Calculated properties

single gas-phase pair of neutral S and Br atoms, lowest electronic state found, relative to the separate atoms by scalar-relativistic PBE0 (remark: not checked against measurements) -> interaction energy (0.5 Å apart) 1122.2 eV, interaction energy (0.6 Å apart) 622.9 eV, interaction energy (0.7 Å apart) 372.8 eV, interaction energy (0.8 Å apart) 239.0 eV, interaction energy (0.9 Å apart) 158.6 eV, interaction energy (1 Å apart) 105.5 eV
an isolated pair of neutral Li and S atoms, lowest electronic state found, relative to the separate atoms by scalar-relativistic PBE0 (remark: not checked against measurements) -> interaction energy (0.25 Å apart) 805.4 eV, interaction energy (0.3 Å apart) 568.6 eV, interaction energy (0.35 Å apart) 408.6 eV, interaction energy (0.4 Å apart) 296.7 eV, interaction energy (0.45 Å apart) 217.5 eV, interaction energy (0.5 Å apart) 161.3 eV
single gas-phase pair of neutral Ge and Ta atoms, lowest electronic state found, relative to the separate atoms by scalar-relativistic Hartree-Fock (remark: not checked against measurements; lacks spin-orbit coupling, which matters here) -> interaction energy (1.6 Å apart) 13.50 eV, interaction energy (1.8 Å apart) 5.155 eV, interaction energy (2 Å apart) 1.484 eV, interaction energy (2.2 Å apart) -0.211 eV
single gas-phase pair of neutral Ar and Ta atoms, lowest electronic state found, relative to the separate atoms by scalar-relativistic PBE0 (remark: not checked against measurements; lacks spin-orbit coupling, which matters here) -> interaction energy (2.8 Å apart) 0.228 eV, interaction energy (3 Å apart) 0.143 eV, interaction energy (3.25 Å apart) 0.075 eV, interaction energy (3.5 Å apart) 0.034 eV
an isolated pair of neutral B and Y atoms, lowest electronic state found, relative to the separate atoms by scalar-relativistic Hartree-Fock (remark: not checked against measurements) -> interaction energy (0.4 Å apart) 843.6 eV, interaction energy (0.45 Å apart) 612.6 eV, interaction energy (0.5 Å apart) 455.8 eV, interaction energy (0.6 Å apart) 268.8 eV, interaction energy (0.7 Å apart) 167.0 eV, interaction energy (0.8 Å apart) 104.7 eV
an isolated pair of neutral Na and Ge atoms, lowest electronic state found, relative to the separate atoms by scalar-relativistic MP2 (remark: not checked against measurements) -> interaction energy (1.6 Å apart) 5.727 eV, interaction energy (1.8 Å apart) 2.339 eV, interaction energy (2 Å apart) 0.406 eV, interaction energy (2.2 Å apart) -0.634 eV, interaction energy (2.4 Å apart) -1.135 eV
single gas-phase pair of neutral F and Pt atoms, lowest electronic state found, relative to the separate atoms by scalar-relativistic MP2 (remark: not checked against measurements) -> interaction energy (0.6 Å apart) 566.7 eV, interaction energy (0.7 Å apart) 318.3 eV
single gas-phase pair of neutral P and Ru atoms, lowest electronic state found, relative to the separate atoms by scalar-relativistic r2SCAN (remark: not checked against measurements) -> interaction energy (0.5 Å apart) 1223.1 eV, interaction energy (0.6 Å apart) 700.5 eV, interaction energy (0.7 Å apart) 426.1 eV, interaction energy (0.8 Å apart) 265.5 eV, interaction energy (0.9 Å apart) 164.5 eV, interaction energy (1 Å apart) 99.71 eV
an isolated pair of neutral He and Cd atoms, lowest electronic state found, relative to the separate atoms by scalar-relativistic r2SCAN (remark: not checked against measurements) -> interaction energy (2.2 Å apart) 0.492 eV, interaction energy (2.4 Å apart) 0.293 eV, interaction energy (2.6 Å apart) 0.175 eV, interaction energy (2.8 Å apart) 0.105 eV, interaction energy (3 Å apart) 0.063 eV, interaction energy (3.25 Å apart) 0.033 eV
an isolated pair of neutral Na and Co atoms, lowest electronic state found, relative to the separate atoms by scalar-relativistic LDA (remark: not checked against measurements) -> interaction energy (0.45 Å apart) 794.4 eV, interaction energy (0.5 Å apart) 575.2 eV, interaction energy (0.6 Å apart) 323.5 eV, interaction energy (0.7 Å apart) 195.7 eV, interaction energy (0.8 Å apart) 121.8 eV, interaction energy (0.9 Å apart) 74.75 eV
single gas-phase pair of neutral Co and Hg atoms, lowest electronic state found, relative to the separate atoms by scalar-relativistic ωB97M-V (remark: not checked against measurements) -> interaction energy (2.4 Å apart) 0.308 eV
single gas-phase pair of neutral K and Zr atoms, lowest electronic state found, relative to the separate atoms by scalar-relativistic CCSD(T) (remark: not checked against measurements) -> interaction energy (1.5 Å apart) 21.27 eV, interaction energy (1.6 Å apart) 14.83 eV, interaction energy (1.8 Å apart) 7.154 eV, interaction energy (2 Å apart) 3.451 eV, interaction energy (2.2 Å apart) 1.694 eV, interaction energy (2.4 Å apart) 0.805 eV
single gas-phase pair of neutral Co and As atoms, lowest electronic state found, relative to the separate atoms by scalar-relativistic CCSD(T) (remark: not checked against measurements) -> interaction energy (1.4 Å apart) 12.50 eV, interaction energy (1.5 Å apart) 6.841 eV, interaction energy (1.6 Å apart) 3.342 eV, interaction energy (1.8 Å apart) 0.058 eV, interaction energy (2 Å apart) -1.219 eV
single gas-phase pair of neutral Sb and Ba atoms, lowest electronic state found, relative to the separate atoms by scalar-relativistic Hartree-Fock (remark: not checked against measurements) -> interaction energy (2.4 Å apart) 2.488 eV, interaction energy (2.6 Å apart) 1.089 eV
single gas-phase pair of neutral Ti and Zr atoms, lowest electronic state found, relative to the separate atoms by scalar-relativistic Hartree-Fock (remark: not checked against measurements) -> interaction energy (0.25 Å apart) 9239.0 eV, interaction energy (0.3 Å apart) 6121.5 eV, interaction energy (0.35 Å apart) 4178.0 eV, interaction energy (0.4 Å apart) 2876.8 eV, interaction energy (0.45 Å apart) 2058.1 eV, interaction energy (0.5 Å apart) 1519.3 eV
single gas-phase pair of neutral Li and Re atoms, lowest electronic state found, relative to the separate atoms by scalar-relativistic ωB97M-V (remark: not checked against measurements; lacks spin-orbit coupling, which matters here) -> interaction energy (0.7 Å apart) 123.1 eV, interaction energy (0.8 Å apart) 75.15 eV, interaction energy (0.9 Å apart) 46.44 eV, interaction energy (1 Å apart) 28.98 eV, interaction energy (1.1 Å apart) 18.42 eV, interaction energy (1.2 Å apart) 12.09 eV